DFT results

Crystal; Space group; Case; Method; Result
CoMgNNi2; P2/m, monoclinic; -; DFT (PBEsol); "average DOS within approximately ±0.4 eV of the Fermi level 0.664 states/eV per atom; spin polarisation in the vicinity of the Fermi level -17.62 %; maximum site-projected spin moment 1.018 Bohr magnetons"
AlB2-type B2Nb; P6/mmm, hexagonal; -; DFT (LDA); average DOS within approximately ±0.4 eV of the Fermi level 0.325 states/eV per atom
cabriite (CuPd2Sn); -; neutral interstitial H atom, 32-atom supercell; HSE12s; average DOS within approximately ±0.4 eV of the Fermi level 0.354 states/eV per atom
InMg3Pd3; R-3m, rhombohedral; substitutional Au impurity at the Pd site, 1 out of 12; DFT (PBEsol); average DOS within approximately ±0.4 eV of the Fermi level 0.365 states/eV per atom
Fe3Si; Fm-3m, cubic; substitutional Pd impurity at the Fe site (next to 8 Fe), 8.33% Pd doping; DFT (r2SCAN); "average DOS within approximately ±0.4 eV of the Fermi level 0.714 states/eV per atom; spin polarisation in the vicinity of the Fermi level -56.61 %; total magnetic moment per cell 25.61 Bohr magnetons; maximum site-projected spin moment 2.729 Bohr magnetons"
InSb-IV; Cmcm, orthorhombic; substitutional Te impurity at the In site (site 2 of 2), 1 out of 12; vdW-DF-cx; average DOS within approximately ±0.4 eV of the Fermi level 0.421 states/eV per atom
GaIn6N7; R-3, rhombohedral; -; DFT (PBEsol); average DOS within approximately ±0.4 eV of the Fermi level 0.130 states/eV per atom
Pd8Te7Cl; Pmm2; middle pair; hybrid DFT (HSE06); average DOS within approximately ±0.4 eV of the Fermi level 0.443 states/eV per atom
2H-Se2Ta; P63/mmc, hexagonal; substitutional Cu impurity at the Ta site, 1 out of 8; optB88-vdW; average DOS within approximately ±0.4 eV of the Fermi level 0.529 states/eV per atom
Zr5AlSn2; C2/c; -; r2SCAN+SOC; average DOS within approximately ±0.4 eV of the Fermi level 0.893 states/eV per atom
ordered Sn0.5Ge0.25Si0.25; Cm, monoclinic; neutral Si monovacancy (site 3 of 3), 24-atom supercell; optB88-vdW; average DOS within approximately ±0.4 eV of the Fermi level 0.206 states/eV per atom
A15 PtV3; Pm-3n, cubic; -; OFR2; average DOS within approximately ±0.4 eV of the Fermi level 1.208 states/eV per atom